According to HSE06 hybrid DFT, MgFe2Br8 [C2/m] has a largest absolute integrated magnetization in any Fe atomic sphere of 3.90 μB and a largest absolute integrated magnetization in any Br atomic sphere of 0.18 μB.